DFT results

[r2SCAN+rVV10] Y4SbAs2P [P2/m, #10]: elastic constant C44 = 69.2 GPa, elastic constant C55 = 68.7 GPa, elastic constant C66 = 53.9 GPa, elastic constant C15 = -19.3 GPa, elastic constant C25 = 19.4 GPa, elastic constant C35 = 0.5 GPa
[r2SCAN] Ca4MgZn [F-43m, #216]: elastic constant C11 = 44.4 GPa, elastic constant C12 = 14.7 GPa, elastic constant C44 = 10.9 GPa
[r2SCAN+rVV10] C9H9NO2S [P-1, #2]: elastic constant C24 = 6.6 GPa, elastic constant C25 = -6.1 GPa, elastic constant C26 = 1.6 GPa, elastic constant C34 = 0.2 GPa, elastic constant C35 = 2.7 GPa, elastic constant C36 = -3.0 GPa
[r2SCAN+rVV10] MnPtS4 [C2/m, #12]: elastic constant C46 = -22.8 GPa
[r2SCAN+rVV10] C24H28N2 [P-1, #2]: elastic constant C44 = 5.8 GPa, elastic constant C55 = 5.4 GPa, elastic constant C66 = 9.5 GPa, elastic constant C14 = 0.4 GPa, elastic constant C15 = -0.8 GPa, elastic constant C16 = -2.1 GPa
[r2SCAN] Mg2NiPt [I4/mmm, #139]: elastic constant C11 = 188 GPa, elastic constant C12 = 64.3 GPa, elastic constant C13 = 105 GPa, elastic constant C33 = 136 GPa, elastic constant C44 = 88.0 GPa, elastic constant C66 = 61.4 GPa
[r2SCAN] CaMg14Ti [P-6m2, #187]: elastic constant C11 = 57.0 GPa, elastic constant C12 = 41.8 GPa, elastic constant C13 = 16.3 GPa, elastic constant C33 = 85.5 GPa, elastic constant C44 = 20.9 GPa
[r2SCAN] Bi2CuVO7 [P-1, #2]: elastic constant C45 = 2.1 GPa, elastic constant C46 = 12.1 GPa, elastic constant C56 = -0.2 GPa
[r2SCAN] SrLa2WO7 [P21/c, #14]: elastic constant C46 = -5.1 GPa
[r2SCAN] NiP [Cmc21]: elastic constant C11 = 251 GPa, elastic constant C12 = 144 GPa, elastic constant C13 = 115 GPa, elastic constant C22 = 285 GPa, elastic constant C23 = 114 GPa, elastic constant C33 = 277 GPa
[r2SCAN] Sc6Co5Ir [Cmmm, #65]: elastic constant C44 = 68.2 GPa, elastic constant C55 = 68.5 GPa, elastic constant C66 = 77.0 GPa
[r2SCAN] Sr5Rh2 [C2/c]: elastic constant C46 = -0.7 GPa
[r2SCAN] Ir2AgZn3 [Cmmm, #65]: elastic constant C11 = 305 GPa, elastic constant C12 = 95.9 GPa, elastic constant C13 = 160 GPa, elastic constant C22 = 275 GPa, elastic constant C23 = 157 GPa, elastic constant C33 = 246 GPa
[r2SCAN] WRu3 [P63/mmc, #194]: elastic constant C11 = 548 GPa, elastic constant C12 = 230 GPa, elastic constant C13 = 208 GPa, elastic constant C33 = 631 GPa, elastic constant C44 = 175 GPa
[r2SCAN] Sr3MgIn3 [C2/m, #12]: elastic constant C46 = 2.1 GPa
[r2SCAN] Lu3AlO6 [R-3, #148]: elastic constant C15 = 15.6 GPa